| crystal | space group | system | method | result |
|---|---|---|---|---|
| MgGe64 | P-43m | - | r2SCAN+rVV10 | average volume per atom 22.6 Å³/atom |
| TiV2(0 0 1) | I4/mmm, No. 139 | - | the study of adsorption in HSE06+D4 (starting from r2SCAN's structures) | adsorption energy E_ads of OH calculated using HSE06 with the D4 dispersion correction -1.93 eV |
| AlAs3O6 | Cc, No. 9 | - | r2SCAN+rVV10 | G 12 GPa; tensile modulus 31 GPa |
| Ca8O | Fm-3m, No. 225 | nonmagnetic calculation | DFT-r2SCAN | computed electronic band gap 0.00 eV |
| Be8Al8VSi7N24 | P1, No. 1 | - | DFT-r2SCAN | G 148 GPa; tensile modulus 363 GPa |
| CoNiSi2 | P21/m | (001) surface, no spin | DFT-r2SCAN | surface formation energy 2.22 J/m^2 |
| Sr3SiO5 | P4/ncc, No. 130 | neutral silicon vacancy, Si-rich | DFT-r2SCAN | defect formation energy 12.85 eV |
| Cu2ZnSnSe4 | I-42m | (001) surface | r2SCAN+rVV10 | surface formation energy 0.47 J/m^2 |
| Ti3N2(0 0 1) | Immm, No. 71 | - | DFT-r2SCAN | electron work function 3.40 eV |
| Gd2Ni2Al | Immm, No. 71 | - | DFT-r2SCAN | equilibrium crystal shape (ECS) elongation 1.06; ECS flatness 1.113; relative area of the most exposed facet family in the Wulff construction 41 %; area-weighted mean surface energy from the Wulff construction 1.28 J/m^2; E_f of a 5 nm nanoparticle -0.275 eV per atom; sphericity of the Wulff shape 0.95 |
| NbCoSn half-Heusler | - | - | DFT-r2SCAN | computed electronic band gap 1.17 eV |
| Hg4MnTe4Se | I-4 | - | DFT-PBEsol | compression modulus 44 GPa |